Computed values

r2SCAN+rVV10 predicts that ordered W₀.₇₅Mo₀.₂₅Te₁.₅Se₀.₅ (P6̄m2, hexagonal) has a frequency of the highest phonon mode of 295 cm-1, a centroid of the phonon DOS of 158 cm-1, an equivalent Debye temperature for the first phonon frequency moment of 304 K, a maximum phonon gap width Δω_max of 0 cm-1, a vibrational energy at 0 K of 29.5 meV atom⁻¹ and a specific heat at constant volume at 298 K of 0.180 J g⁻¹ K⁻¹.

r²SCAN gives In₇GeIrO₈ (F4̄3m, cubic) a frequency of the highest phonon mode of 708 cm-1, a centroid of the phonon DOS of 277 cm-1, an equivalent Debye temperature for the first phonon frequency moment of 532 K, a maximum phonon gap width Δω_max of 155 cm-1, a vibrational energy at 0 K of 51.5 meV atom⁻¹ and a specific heat at constant volume at 298 K of 0.297 J g⁻¹ K⁻¹.

r²SCAN gives MgCa₂AsN (P4/mmm, tetragonal) (remark: has imaginary modes; may be too low, without LO-TO splitting) a frequency of the highest phonon mode of 550 cm-1.

r²SCAN gives PdInTaO6 (P42nm) a frequency of the highest phonon mode of 806 cm-1, a centroid of the phonon DOS of 375 cm-1, an equivalent Debye temperature for the first phonon frequency moment of 719 K, a maximum phonon gap width Δω_max of 54 cm-1, a vibrational energy at 0 K of 69.7 meV atom⁻¹ and a specific heat at constant volume at 298 K of 0.337 J g⁻¹ K⁻¹.

r²SCAN gives BiSr₄O₇ (P2₁, monoclinic) a frequency of the highest phonon mode of 630 cm-1, a highest LO phonon frequency at Γ of 624 cm-1, a centroid of the phonon DOS of 253 cm-1, an equivalent Debye temperature for the first phonon frequency moment of 486 K, a maximum phonon gap width Δω_max of 22 cm-1 and a vibrational energy at 0 K of 47.1 meV atom⁻¹.

r2SCAN+rVV10 predicts that Th₂Rb₂S₅ (Cmce, orthorhombic) has a frequency of the highest phonon mode of 338 cm-1, a centroid of the phonon DOS of 158 cm-1, an equivalent Debye temperature for the first phonon frequency moment of 304 K, a maximum phonon gap width Δω_max of 15 cm-1, a vibrational energy at 0 K of 29.4 meV atom⁻¹ and a specific heat at constant volume at 298 K of 0.266 J g⁻¹ K⁻¹.

r²SCAN gives ZnHo₂S₄ (Pnma, orthorhombic) a frequency of the highest phonon mode of 371 cm-1, a centroid of the phonon DOS of 187 cm-1, an equivalent Debye temperature for the first phonon frequency moment of 359 K, a maximum phonon gap width Δω_max of 12 cm-1, a vibrational energy at 0 K of 34.8 meV atom⁻¹ and a specific heat at constant volume at 298 K of 0.307 J g⁻¹ K⁻¹.

r²SCAN gives Na₆S₂O₈ClF (Fm3̄m, cubic) a frequency of the highest phonon mode of 1196 cm-1, a highest LO phonon frequency at Γ of 1186 cm-1, a centroid of the phonon DOS of 383 cm-1, an equivalent Debye temperature for the first phonon frequency moment of 736 K, a maximum phonon gap width Δω_max of 357 cm-1 and a vibrational energy at 0 K of 71.3 meV atom⁻¹.

r2SCAN+rVV10 gives ordered FeSe₀.₅S₀.₅ (P4mm, tetragonal) a frequency of the highest phonon mode of 354 cm-1, a highest LO phonon frequency at Γ of 354 cm-1, a centroid of the phonon DOS of 201 cm-1, an equivalent Debye temperature for the first phonon frequency moment of 387 K, a maximum phonon gap width Δω_max of 17 cm-1 and a vibrational energy at 0 K of 37.5 meV atom⁻¹.

r2SCAN+rVV10 gives Ba₂P₇Cl (P2₁/m, monoclinic) a frequency of the highest phonon mode of 486 cm-1, a highest LO phonon frequency at Γ of 485 cm-1, a centroid of the phonon DOS of 226 cm-1, an equivalent Debye temperature for the first phonon frequency moment of 433 K, a maximum phonon gap width Δω_max of 54 cm-1 and a vibrational energy at 0 K of 42.0 meV atom⁻¹.

r²SCAN gives CaAs2 (P21/m) (remark: may be too low, without LO-TO splitting) a frequency of the highest phonon mode of 263 cm-1.

r²SCAN gives AlMg₂CuSe₄ (I4̄2m, tetragonal) a frequency of the highest phonon mode of 379 cm-1, a highest LO phonon frequency at Γ of 379 cm-1, a centroid of the phonon DOS of 188 cm-1, an equivalent Debye temperature for the first phonon frequency moment of 361 K, a maximum phonon gap width Δω_max of 76 cm-1 and a vibrational energy at 0 K of 35.0 meV atom⁻¹.

r²SCAN gives V₂ZnS₄ (Ima2, orthorhombic) a frequency of the highest phonon mode of 414 cm-1, a highest LO phonon frequency at Γ of 408 cm-1, a centroid of the phonon DOS of 239 cm-1, an equivalent Debye temperature for the first phonon frequency moment of 459 K, a maximum phonon gap width Δω_max of 0 cm-1 and a vibrational energy at 0 K of 44.5 meV atom⁻¹.

r2SCAN+rVV10 predicts that PtCdCl₆ (P3̄1c, trigonal) has a frequency of the highest phonon mode of 339 cm-1, a centroid of the phonon DOS of 185 cm-1, an equivalent Debye temperature for the first phonon frequency moment of 354 K, a maximum phonon gap width Δω_max of 54 cm-1, a vibrational energy at 0 K of 34.4 meV atom⁻¹ and a specific heat at constant volume at 298 K of 0.353 J g⁻¹ K⁻¹.

r²SCAN gives TaHfLaO₆ (P3̄1c, trigonal) a frequency of the highest phonon mode of 748 cm-1, a centroid of the phonon DOS of 339 cm-1, an equivalent Debye temperature for the first phonon frequency moment of 650 K, a maximum phonon gap width Δω_max of 52 cm-1, a vibrational energy at 0 K of 63.1 meV atom⁻¹ and a specific heat at constant volume at 298 K of 0.293 J g⁻¹ K⁻¹.

r2SCAN+U predicts that MnCo₃La₄O₁₂ (P1̄, triclinic) has a frequency of the highest phonon mode of 643 cm-1, a centroid of the phonon DOS of 310 cm-1, an equivalent Debye temperature for the first phonon frequency moment of 595 K, a maximum phonon gap width Δω_max of 0 cm-1, a vibrational energy at 0 K of 57.7 meV atom⁻¹ and a specific heat at constant volume at 298 K of 0.414 J g⁻¹ K⁻¹.

r²SCAN gives AuMgLaP₂ (P3m1, trigonal) a frequency of the highest phonon mode of 360 cm-1, a highest LO phonon frequency at Γ of 356 cm-1, a centroid of the phonon DOS of 178 cm-1, an equivalent Debye temperature for the first phonon frequency moment of 342 K, a maximum phonon gap width Δω_max of 12 cm-1 and a vibrational energy at 0 K of 33.1 meV atom⁻¹.

r²SCAN predicts that NbYBa₂O₆ (I4/m, tetragonal) has a frequency of the highest phonon mode of 795 cm-1, a centroid of the phonon DOS of 279 cm-1, an equivalent Debye temperature for the first phonon frequency moment of 536 K, a maximum phonon gap width Δω_max of 147 cm-1, a vibrational energy at 0 K of 51.9 meV atom⁻¹ and a specific heat at constant volume at 298 K of 0.377 J g⁻¹ K⁻¹.

r²SCAN gives Ga₃Nb₂Hf₃ (P6₃/mcm, hexagonal) a frequency of the highest phonon mode of 290 cm-1, a centroid of the phonon DOS of 159 cm-1, an equivalent Debye temperature for the first phonon frequency moment of 304 K, a maximum phonon gap width Δω_max of 0 cm-1, a vibrational energy at 0 K of 29.5 meV atom⁻¹ and a specific heat at constant volume at 298 K of 0.203 J g⁻¹ K⁻¹.

r²SCAN predicts that Na2BeB2O5 (C2/c) has a frequency of the highest phonon mode of 1517 cm-1, a highest LO phonon frequency at Γ of 1517 cm-1, a centroid of the phonon DOS of 554 cm-1, an equivalent Debye temperature for the first phonon frequency moment of 1062 K, a maximum phonon gap width Δω_max of 158 cm-1 and a vibrational energy at 0 K of 103.0 meV atom⁻¹.

r²SCAN predicts that Ag₃P₂O₇ (Imma, orthorhombic) (remark: may be too low, without LO-TO splitting) has a frequency of the highest phonon mode of 1133 cm-1.

r²SCAN gives Ca4SiN4 (P21/c) a frequency of the highest phonon mode of 808 cm-1, a highest LO phonon frequency at Γ of 808 cm-1, a centroid of the phonon DOS of 359 cm-1, an equivalent Debye temperature for the first phonon frequency moment of 688 K, a maximum phonon gap width Δω_max of 34 cm-1 and a vibrational energy at 0 K of 66.7 meV atom⁻¹.

r²SCAN gives Ga₂Hf (I4₁/amd, tetragonal) a frequency of the highest phonon mode of 243 cm-1, a centroid of the phonon DOS of 145 cm-1, an equivalent Debye temperature for the first phonon frequency moment of 277 K, a maximum phonon gap width Δω_max of 0 cm-1, a vibrational energy at 0 K of 26.9 meV atom⁻¹ and a specific heat at constant volume at 298 K of 0.225 J g⁻¹ K⁻¹.

r²SCAN gives Ga₂CaO₄ (Pna2₁, orthorhombic) a frequency of the highest phonon mode of 792 cm-1, a highest LO phonon frequency at Γ of 792 cm-1, a centroid of the phonon DOS of 360 cm-1, an equivalent Debye temperature for the first phonon frequency moment of 690 K, a maximum phonon gap width Δω_max of 73 cm-1 and a vibrational energy at 0 K of 66.9 meV atom⁻¹.